DFT results

We ran r2SCAN on CaMnCoP2 (space group I-4m2) and found that its spectral reflectance R(λ) at 450 nm is 37 %, its spectral reflectance R(λ) at 550 nm is 44 %, its spectral reflectance R(λ) at 633 nm is 47 % and its spectral reflectance R(λ) at 650 nm is 47 %.
We ran r2SCAN on Hf5B6 (space group Cmmm) and found that its spectral reflectance R(λ) at 450 nm is 39 %, its spectral reflectance R(λ) at 550 nm is 42 %, its spectral reflectance R(λ) at 633 nm is 43 % and its spectral reflectance R(λ) at 650 nm is 43 %.
When La2Rh4CuGa3 (space group P-4m2) is calculated with r2SCAN, the spectral reflectance R(λ) at 450 nm is 51 %, the spectral reflectance R(λ) at 550 nm is 58 %, the spectral reflectance R(λ) at 633 nm is 58 % and the spectral reflectance R(λ) at 650 nm is 57 %.
We ran r2SCAN on BaMg3 (space group Cmcm) and found that its spectral reflectance R(λ) at 450 nm is 75 %, its spectral reflectance R(λ) at 550 nm is 72 %, its spectral reflectance R(λ) at 633 nm is 71 % and its spectral reflectance R(λ) at 650 nm is 70 %.
We ran r²SCAN+rVV10 on NdTe2Se (space group Cmcm) and found that its spectral reflectance R(λ) at 450 nm is 39 %, its spectral reflectance R(λ) at 550 nm is 55 %, its spectral reflectance R(λ) at 633 nm is 68 % and its spectral reflectance R(λ) at 650 nm is 68 %.
When FeRhIrZn (space group F-43m) is calculated with r2SCAN, the spectral reflectance R(λ) at 450 nm is 63 %, the spectral reflectance R(λ) at 550 nm is 61 %, the spectral reflectance R(λ) at 633 nm is 61 % and the spectral reflectance R(λ) at 650 nm is 60 %.
We ran r2SCAN on LaRhPt (space group P-6m2) and found that its spectral reflectance R(λ) at 450 nm is 56 %, its spectral reflectance R(λ) at 550 nm is 59 %, its spectral reflectance R(λ) at 633 nm is 58 % and its spectral reflectance R(λ) at 650 nm is 58 %.
We ran r2SCAN on CaMo6Se8 (space group R-3) and found that its spectral reflectance R(λ) at 450 nm is 39 %, its spectral reflectance R(λ) at 550 nm is 44 %, its spectral reflectance R(λ) at 633 nm is 38 % and its spectral reflectance R(λ) at 650 nm is 38 %.